[r²SCAN] InGaZnO4 (amorphous), O atom (bonded to 2 In, 1 Ga and 1 Zn; to 2 In and 1 Zn without the defect; 3.42 Å from the defect) at interstitial H (charge -1; as a hydroxyl; nearest metals Ga at 2.5 Å, Zn at 2.7 Å, In at 3.0 Å, In at 3.2 Å and Zn at 3.6 Å) (remark: not checked against measurements; a learned potential made the glass; metals trap two of the electrons, and in HSE06 such forms are almost never as stable as charge +1; includes a lasting rearrangement of the glass; without the cell's charged background, about 0.2 eV higher per unit of positive charge; with the core hole its sign may differ): O 1s binding energy shift without final-state effects, relative to the O average in the defect-free film = 0.13 eV, initial-state ΔBE(O 1s) vs. the same atom without the defect = 0.76 eV
[PBEsol (partly with r2SCAN force constants) + T-matrix and Boltzmann transport] Si, gold at a substitutional site, charge +1, no free-carrier scattering, 1e20 defects/cm³ (remark: the same calculation in r2SCAN missed its lab check on dopants that give free carriers; rough, as its electronic state depends on the k-points; the force constants are rough; sensitive to a small gap between the defect's levels): ⟨τph-def⁻¹⟩ at 1 THz (mass difference only) = 1.7 ns⁻¹, ⟨τph-def⁻¹⟩ at 1.5 THz (mass difference only) = 19 ns⁻¹, ⟨τph-def⁻¹⟩ at 2 THz (mass difference only) = 370 ns⁻¹, ⟨τph-def⁻¹⟩ at 3 THz (mass difference only) = 75 ns⁻¹, ⟨τph-def⁻¹⟩ at 4 THz (mass difference only) = 50 ns⁻¹, ⟨τph-def⁻¹⟩ at 6 THz (mass difference only) = 60 ns⁻¹
[transition-state theory on r2SCAN+rVV10] amorphous phase of ZrO2, one Ne atom, at one cell's bottleneck, in a ring of 4 Zr and 4 O atoms, centred 0.75 Å from the nearest atom of the undisturbed glass, closest contact Ne to O 2.28 Å (remark: not checked against measurements; a learned potential made the glass; bonds of the glass change; uncertain by an order of magnitude or more; a real film may be far more permeable): base-10 logarithm of the gas permeability of that cell in mol/(m·s·Pa) at 25 °C in the dilute limit = -61.8, base-10 logarithm of the gas permeability of that cell in mol/(m·s·Pa) at 200 °C in the dilute limit = -44.2, base-10 logarithm of the gas permeability of that cell in mol/(m·s·Pa) at 400 °C in the dilute limit = -35.2
[transition-state theory on r2SCAN+rVV10] bare TiN(100) surface, MoO2Cl2 adsorbed on a full inhibitor layer of acetic acid (bound by AcOH → C2H3O2* + ½ H2; 5.6 per nm²), 1.78 nm² cell, gas at 10 Pa (remark: not checked against measurements; the adsorbed precursor is ionized, so this holds only at about one per cell; with estimated vibrations): log10 θeq of the intact molecule at 400 °C, neglecting reactions = -7.3
[transition-state theory on optB88-vdW//r2SCAN+rVV10] bare ruthenium(0001), tetrakis(dimethylamido)hafnium adsorbed on a full inhibitor layer of trimethoxy(propyl)silane (bound by Si(nPr)(OMe)3 → SiC6H15O3* + ½ H2; 1.9 per nm²), less one molecule per cell,, 1.57 nm² cell (remark: not checked against measurements; with estimated vibrations): activation energy for molecular desorption from the Arrhenius equation at 250 °C = 1.70 eV, log10(k_des/s⁻¹) for molecular desorption at 150 °C = 3.3, log10(k_des/s⁻¹) for molecular desorption at 250 °C = 7.2, log10(k_des/s⁻¹) for molecular desorption at 350 °C = 9.8
[PBE0-D3(BJ)//ωB97X-D3(BJ)] dissociative (e,2e) reaction of gas-phase AlOI leading to neutral AlO and the I⁺ ion (remark: not checked against measurements): thermodynamic threshold (T = 0 K) = 13.30 eV
[rev-vdW-DF2] MoF5 + Al → MoF4 + AlF reaction with all species adsorbed on Mo(110) (remark: this method puts whole depositions too far uphill): reaction energy with each species adsorbed separately = -1.30 eV
[PBE0-D3(BJ)] gas-phase reaction TiF3 → TiF2 + F: Ti-L bond length in the reactant (L = leaving ligand, bound through F) = 1.770 angstrom, summed Wiberg-Mayer bond order to the departing ligand = 0.83, reciprocal of the compliance constant of the bond that breaks = 420 N/m, net Bader charge on the leaving group in the reactant = -0.68 e, electronic bond dissociation energy without fragment relaxation = 614 kJ/mol